Within detailed balance with unit sticking on optB88-vdW//rev-vdW-DF2, chd adsorbed on Si-terminated hexagonal MoSi2(10-11) (chd: 1,3-cyclohexadiene) (remark: the same calculation in rev-vdW-DF2 missed its lab check on binding energies) is found to have a log10 k_des(200 °C) in s⁻¹ of 3.0, a log10 k_des(300 °C) in s⁻¹ of 5.6 and a log10 k_des(400 °C) in s⁻¹ of 7.3.